First-principles data

Crystal; Space group; Case; Theory; Energy relative to the unstrained structure [meV/atom]; Average in-plane stress (tensile positive) [GPa]
Co7Mo3Ti3; R3m, #160; ε_biax = -0.75% in the (11-20) plane; MACE-MPA-0 (machine-learned potential); 1.261; -2.126
Zn4S2SeTe; Pmm2, #25; ε_biax = -2% in the (010) plane; Stillinger-Weber (force field); 8.630; -3.095